When the (100) surface plane of CaScPt2Al [I-4m2, no. 119] (12.5 Å film) is calculated with rev-vdW-DF2, the workfunction is 3.48 eV.
When the (11-20) surface plane of Sc4Pt2AuAg [R-3m, no. 166] (11.7 Å film) is calculated with r2SCAN+SOC, the workfunction is 3.64 eV.
When the (110) surface plane of BaSr2Zn [P4/mmm, no. 123] (5.6 Å film) is calculated with PBEsol, the workfunction is 2.55 eV.
We ran WC on the (110) surface plane of MoAs2 [C2/m, no. 12] (12.1 Å film) and found that its workfunction is 4.80 eV.